compound & space group & system & method & remark & ΔE$_{sub}$ [eV] \\
\hline
RuN2 & Pnnm & Zn substituting for Ru, 1 in 8 & MS-PBEl & doubtful: it includes the strain energy of another functional's geometry & 0.4 \\
CaFe$_2$Si$_2$ & I4/mmm, tetragonal & Al incorporated on the Si sublattice, on 1 of 10 sublattice sites & DFT-PBEsol & - & 1.5 \\
Ga$_2$PSb & P3m1, trigonal & Sn incorporated on the Sb sublattice (site 2 of 2), on 1 of 8 sublattice sites & DFT (LDA) & doubtful & 0.4 \\
ZrNi$_2$Si$_2$ & I4/mmm, tetragonal & Li incorporated on the Ni sublattice, on 1 of 10 sublattice sites & DFT-PBEsol & - & 1.0 \\
MgHgS$_2$ & I$\bar{4}$2d, tetragonal & As incorporated on the S sublattice, on 1 of 16 sublattice sites & AM05 & doubtful: it includes the strain energy of another functional's geometry & 2.5 \\
β-zinc diphosphide & - & B incorporated on the P sublattice (site 4 of 4), on 1 of 16 sublattice sites & DFT (LDA) & doubtful: it includes the strain energy of another functional's geometry & 2.3 \\
Ti$_5$CuSb$_2$ & C2/c, monoclinic & Fe incorporated on the Cu sublattice, on 1 of 4 sublattice sites & r2SCAN+rVV10 & - & 0.4 \\
Ga$_6$TeSe$_2$S$_3$ & P3m1, trigonal & Hg incorporated on the Ga sublattice (site 3 of 6), on 1 of 18 sublattice sites & MACE-MPA-0+D3(BJ) (machine-learned potential) & - & 1.1 \\